DFT results

| compound | space group | functional | energy of formation [eV per atom] |
|---|---|---|---|
| Ca2Ta2O7 (calcium pyrotantalate) | C2/m | mBEEF | -3.31 |